Computed values

Compound & System & Functional & Remark & Gibbs energy of the product complex relative to the separated reactants (25 °C) [kJ/mol] \\
\hline
Ge–Si bond cleavage by aqueous HF2⁻ in Ge(OSiH3)3-SiH3 (a cluster model of SiGe beneath its native oxide) & 1 M etchant, 3 more waters treated explicitly, associative channel & r²SCAN-D4/SMD//B3LYP-D4 & this method missed its lab check & -28.5 \\